First-principles data

p(2×2) buckled-dimer reconstruction of clean Si(100), band of the Hf-Cl stretch of Cl bonded to Hf (mixed with the motion of the slab's own bonds; the lower in wavenumber of 2 such; 2 modes per cell) at the reacting site after the step HfCl4 → HfCl3* + Cl*, A_cell = 1.2 nm² | PBEsol (remark: the product may have lower forms) | mean length of the stretching bonds 2.355 Å
GaN(10-10), starting from the clean surface, with 4.1 N per nm² each exchanged for 3 F, A = 0.99 nm² per surface cell | r2SCAN+rVV10 | mean Bader charge before the modification (lifted surface Ga bonded to 3 F of the added atoms) 1.55 e | mean Bader charge after the modification (lifted surface Ga bonded to 3 F of the added atoms) 2.01 e
monoclinic zirconium oxide (P21/c, no. 14), Ta replacing Zr complexed with Ga replacing Zr, charge +1, spin 1/2, about C1 symmetry, nucleus: O with 1 Ga at 2.15 Å and 2 Zr at 2.27 to 2.30 Å, with the most spin | HSE06 (remark: a lower, rearranged state exists) | net p spin on the atom (in its PAW sphere) 0.703 electrons
rutile SnO2 (P42/mnm), Hg on Sn's site, charge +1, spin 1/2, about C2h symmetry, nucleus: O with 1 Hg at 2.05 Å and 2 Sn at 2.09 to 2.13 Å, 2.65 Å from the atom with the most spin, mean of 2 alike | HSE06 (remark: the sign means little, as η is near 1) | quadrupole coupling eQVzz/h of ¹⁷O -11.0 MHz | field-gradient asymmetry η 0.93
the reaction SiBrI* → SiI* + Br* on Si/Ti-terminated C54-TiSi2(131) (axes a < b < c) | optB88-vdW//rev-vdW-DF2 (remark: not checked against measurements; a bond is so stretched that an adsorbate may be little more than its pieces) | reaction energy (each species adsorbed separately) -0.56 eV
the reaction Ir(CH2CHCHCH2)(Cp)* → Ir(cyclo[CCHCHCHCH])(CH2CHCHCH2)* + H* on Ir(111) precovered with 1.9 (Cp) per nm², 1.61 nm² cell | RPBE//rev-vdW-DF2 (remark: the layer has a lower arrangement that the search missed; it binds differently on the clean surface) | energy of the transition state less that on the clean surface, both relative to the gas 0.27 eV
regular Si-Si bond with added H and F near the interface of SiO2 on Si0.75Ge0.25(001) strained to Si, Si0.75Ge0.25 side of interface 1, d = 1.6 Å | HSE06 (remark: one site in one model; its depth differs with its charge; not checked against measurements) | passivation reaction energy (negative if exothermic) exchanging atoms with H2 molecules and F2 molecules (Fermi level at mid-gap of Si0.75Ge0.25) -3.68 eV | passivation reaction energy (negative if exothermic) from HF (Fermi level at mid-gap of Si0.75Ge0.25) -0.78 eV
ferroelectric orthorhombic hafnium dioxide, Zr replacing Hf complexed with C replacing O, charge -1, spin 1/2, on the O site with 4 Hf at a mean 2.18 Å, about C1 symmetry, nucleus: Zr with 6 O at 2.05 to 2.29 Å and 1 C at 2.19 Å, part of the defect, 2.19 Å from the atom with the most spin | HSE06 (remark: this charge is never the stable one; the electron may be partly the host's own; the isotropic part lacks core polarization) | axial ⁹¹Zr hyperfine coupling b (A∥ = a + 2b) -8.76 MHz
gaseous LaCl2(NHtBu), name: (tert-butylamido)dichlorolanthanum | ωB97M-V//ωB97X-D3(BJ) (remark: not checked against measurements) | vertical ionization energy 8.57 eV | adiabatic ionization energy (the cation is rearranged) 7.79 eV | vertical electron affinity 0.75 eV | adiabatic electron affinity 0.87 eV | anion vertical detachment energy 0.97 eV
amorphous multicomponent oxide with In, Ga and Zn cations in a mole ratio of 2:3:1, O atom (bonded to 1 In, 2 Ga and 1 Zn; to 1 In, 1 Ga and 1 Zn without the defect; 3.16 Å from the defect) at interstitial H (charge -1; as a hydroxyl; nearest metals Ga at 2.4 Å, Zn at 2.6 Å, In at 2.8 Å, Ga at 3.0 Å and Ga at 3.1 Å) | HSE06 on r2SCAN geometries (remark: such values missed their lab check; a learned potential made the glass; metals trap two of the electrons, and in HSE06 such forms are almost never as stable as charge +1; includes a lasting rearrangement of the glass) | quadrupole coupling C_Q of ¹⁷O 3.43 MHz
O-precovered Ru(0001) (0.25 ML, hcp sites, 2×2), O atom (bonded to C and Si) of intact adsorbed Si(nPr)(OMe)3, θ = 0.57 nm⁻² | RPBE ΔSCF on r2SCAN+rVV10 geometries (remark: not checked against measurements) | core-level O 1s binding-energy shift (relative to O bonded to C and Si in gaseous Si(nPr)(OMe)3, after adding the adsorbate-free surface's work function) 0.05 eV
β-Si3N4(0001) with 6.0 NH2 and 6.0 NH per nm², band of the wag of CH2 bonded to two C (mixed with the bend of CH bonded to two C and Ru; the higher in wavenumber of 2 such; one mode per cell) at the reacting site after the step Ru(chd)(CO)3 → Ru(chd)(CO)2* + CO (chd = 1,3-cyclohexadiene), 1.5 nm² cell | rev-vdW-DF2 (remark: such values missed their lab check in r2SCAN+rVV10; the product may have lower forms) | harmonic wavenumber 1290 cm-1
reaction Co(acac)3* → Co(CH3C(O)CHC(CH2)O)(acac)2* + H* on Si-terminated CoSi2(111) precovered with 6.1 Co per nm², 1.49 nm² cell, acac: acetylacetonate | harmonic transition-state theory on r2SCAN+rVV10//rev-vdW-DF2 (remark: the same calculation in rev-vdW-DF2 missed its lab check on clean surfaces' barriers; may include the slab's own magnetism; the barrier may be too high, as the path starts above the reactants' lowest state; may be too fast, as any rise to the separated fragments isn't counted) | log10 of the forward rate constant in s⁻¹ (200 °C) 7.5 | log10 of the forward rate constant in s⁻¹ (300 °C) 8.4 | log10 of the forward rate constant in s⁻¹ (400 °C) 9.1
BPSG with an atomic ratio B:P:Si = 3:2:14 (modeled as Si28B6P4O75), reaction P-O + CH3OH → P-OCH3 + H-O of one molecule with one P-O bond, for one 1.56 Å P–O bond chosen for a low-energy transition state, attacked P bonded to 4 O, leaving O bonded to 1 P and 1 Si with a bond angle of 147° | PBE0-D3(BJ) on r2SCAN+rVV10 geometries (remark: the same calculation in r2SCAN+rVV10 missed its lab check on reaction energies; the glass is a bond-switching model) | reaction energy (from the free gas and the empty glass, negative if favourable) -0.59 eV
F2 on pristine TiN(111) with an outermost Ti layer, coverage 1.08 per nm², reacted: split into 2 × F (on Ti), 1 F-F bond opened | r2SCAN+rVV10 (remark: this method missed its lab check; the slab's magnetism is unchecked; the slab's magnetism is probably much exaggerated) | reactive adsorption energy from the gas (negative if exothermic) -11.26 eV
one C atom on isolated single-layer graphene with a 6-atom vacancy of one ring, where the atom lands | rev-vdW-DF2 on r2SCAN+rVV10 geometries | net spin moment 1.96 μB | size of the largest atomic moment that opposes the main one (in its PAW sphere) 0.50 μB | size of the largest atomic moment (in its PAW sphere) 0.72 μB
Ti3SiC2 (P63/mmc), Pt migration by the vacancy mechanism, on Si's site, paired with a vacancy of Si | r2SCAN | Bader charge of Pt (at the transition state) -1.81 e | magnetic moment of Pt (at the transition state) 0 μB | relaxation volume (at the transition state) 7.1 Å³ | shortest Pt-Si distance (at the transition state) 2.46 Å | shortest Pt-Ti distance (at the transition state) 2.63 Å
α-cristobalite SiO2(101) with 4.9 Si-H per nm² and adsorbed CO, molecular adsorption, coverage 0.61 nm⁻² | RPBE-D3//r2SCAN+rVV10 (remark: not checked against measurements) | adsorption energy (negative if bound) -0.13 eV
shorted capacitor of wurtzite Al0.67Sc0.33N (0001) on Pt(111) and under Zr-ended ZrN(111), 8 cation planes thick, ordered alloy with zigzag chains of the rarer cation, fcc Pt and rock-salt ZrN strained to fit the film, abrupt single-domain model | r2SCAN+rVV10 (remark: not checked against measurements) | lower principal strain of the bottom electrode to fit the film (positive if tensile) 1.3 % | higher principal strain of the bottom electrode to fit the film (positive if tensile) 1.8 % | lower principal strain of the top electrode to fit the film (positive if tensile) 0.5 % | higher principal strain of the top electrode to fit the film (positive if tensile) 1.0 %
ordered Ga0.75Al0.25P (P-43m, no. 215), Ti replacing Al, alloy with ordered site occupancies, growth conditions best suited to forming the defect, μ_Ti − μ_Ti(elemental) = -1.6 eV, μ_Al − μ_Al(elemental) = -0.45 eV | r2SCAN with HSE06 band edges (remark: not checked against measurements) | formation energy with Fermi level at valence band top (charge +1) 1.10 eV | formation energy with Fermi level at valence band top (charge 0) 2.08 eV | formation energy with Fermi level at valence band top (charge -1) 3.75 eV | formation energy with Fermi level in mid gap 2.08 eV
lone Ni adatom at a step of Ag(100) whose edge runs along a close-packed row | r2SCAN+rVV10 (remark: the adatom is metastable, as it's lower once it enters or rearranges the surface; functionals disagree on its spin) | energy at the step's foot relative to the terrace -0.337 eV
GaSb (F-43m), recoiling Sb atom, bonded to 4 Ga, 144-atom cell at 0 K, kicked along [0.75 0.4 1], 54° from pointing at a bonded neighbour, on a line that passes 1.4 Å from the Sb atom 4.1 Å ahead, one trajectory after a recoil of 13.1 eV | r2SCAN molecular dynamics | potential energy over the perfect crystal's (at 859.19 fs) 6.09 eV | potential energy over the perfect crystal's (at 1294.19 fs) 5.40 eV
Si0.5Ge0.5(100), dimers OH-terminated on Si and H-terminated on Ge, alternating sides along the row, band of the skeletal bend at Hf bonded to three N and O (mixed with the torsion of CH3 bonded to N; skeletal bend at N bonded to two C and Hf; one mode per cell) at the reacting site after the step O-H* + Hf(NMe2)4 → O-Hf(NMe2)3* + HNMe2, A_cell = 1.2 nm² | r2SCAN+rVV10 (remark: one random arrangement of the alloy; the product may have lower forms) | harmonic wavenumber 312 cm-1 | harmonic wavenumber with D in place of H 274 cm-1
diffusion of Zr along the Σ9 (221)[1-10] symmetric tilt grain boundary of fcc Cu | RPBE (remark: the same calculation in r2SCAN missed its lab check; may depend on the cell's width) | activation energy including any defect formation (along [11-4]) 1.57 eV | activation energy in the easiest direction minus the bulk's -0.55 eV | activation energy in the easiest direction minus the bulk's, plus the segregation energy -1.27 eV
transition state in the aqueous cleavage of the Si-Si bond of SiH(OH)2-SiH3 (a cluster model of silicon) by acid hydrolysis with H3O⁺, 3 further explicit waters, etchant at 1 mol/L, direct path with no adduct; at this point: Si-O forms, Si-Si breaks and 3 H transfers | ωB97M-V/SMD//B3LYP-D4 | Si-Si Wiberg bond order (bond to the leaving group) 0.25 | intrinsic atomic orbital charge on the central Si 1.61 e | intrinsic atomic orbital charge on the leaving Si -0.25 e | Si-O Wiberg bond order (forming bond) 0.63
wurtzite aluminium nitride, P replacing N, charge +4, atom: N with 1 P at 1.76 Å and 3 Al at 1.87 to 1.98 Å, 1.8 Å from the defect | r2SCAN ΔSCF (remark: such values missed their lab check; metastable, as the same atoms form a lower defect; an unsure alignment) | core-level N 1s binding-energy shift (relative to the perfect crystal) 3.15 eV | initial-state part of the N 1s shift (relative to the perfect crystal) 3.42 eV
hydroxyl-covered (0001) plane of α-phase Al2O3 with 15.3 × 10¹⁴ bridging OH groups per cm², ordered monolayer of the silanetriol C11H27NO3Si (O-H* + R-Si(OH)3 → O-Si(OH)2R* + H2O, R = 11-aminoundecyl), molecules packed at 3.41 per nm², 2 to a cell | BEEF-vdW on rev-vdW-DF2 geometries (remark: this kind of calculation missed its lab check; such changes were mostly too negative; the silanes aren't cross-linked) | change in work function on coating (the step in the vacuum level, with no band bending) 1.04 eV
amorphous multicomponent oxide with In, Ga and Zn cations in a mole ratio of 2:1:3, Zn atom (bonded to 4 O; 2.49 Å from the defect) at interstitial H (charge -1; as a hydroxyl; nearest metals Zn at 2.5 Å, In at 2.5 Å, Zn at 2.5 Å, Zn at 2.6 Å and In at 2.7 Å) | LAK on r2SCAN geometries (remark: such values missed their lab check; a learned potential made the glass; it may ionize in a larger cell; metals trap two of the electrons, and in HSE06 such forms are almost never as stable as charge +1) | quadrupole coupling C_Q of ⁶⁷Zn 23.6 MHz
clean Ta(110), C atom (in C14H17Ru; bonded to H and 2 C, and to 3 Ta of the surface) of reacted Ru(EtCp)2 (split into C14H17Ru (on Ta) and H (on Ta)), θ = 0.81 nm⁻² | r2SCAN+rVV10 (remark: other products may be lower) | bond length C-H 1.13 Å | shortest bond length C-C 1.50 Å | longest bond length C-C 1.51 Å | shortest bond length C-Ta (to the surface) 2.30 Å | longest bond length C-Ta (to the surface) 2.59 Å | height above the adsorbate-free surface's top heavy atom 1.7 Å
4H-carborundum (P63mc, no. 186), C self-interstitial complexed with vanadium replacing Si, 4H polytype, charge +1, C3v symmetry, local vibrational mode: the only one, mainly a stretch of C-C | RPBE at r2SCAN's lattice (remark: the ground state's spin is unsure) | harmonic wavenumber 1581 cm-1
a-HfO2/a-SiO2 stack, Si atom (bonded to 4 O at 1.61 to 1.66 Å; bonded to the added O; 0.9 Å into the amorphous SiO2 from the interface) at interstitial O (charge -2; 0.3 Å into the amorphous SiO2 from the interface) in a stack | r2SCAN ΔSCF on HSE06 geometries (remark: atoms' shifts narrowly missed their lab check; one small model of the interface; includes a wider rearrangement of the stack; atoms move off their sites; the frozen core made Si's shifts 12% too large in test molecules) | core-level Si 2p binding-energy shift (relative to the same atom without the defect) -0.45 eV
aqueous Si-N scission with HF2⁻ as the etching species (SiF3-NHSi(CH3)3 cluster for SiCN), 3 extra explicit H2O, [etchant] = 1 M, associative pathway | PBE0-D3(BJ)/SMD//B3LYP-D4 (remark: this method missed its lab check; the change with temperature is unreliable; ωB97M-V's Si-N barriers are far below those from measured etch rates) | log10 of the Eyring rate per bond in s⁻¹ (80 °C, 1 mol/L of etchant) 6.2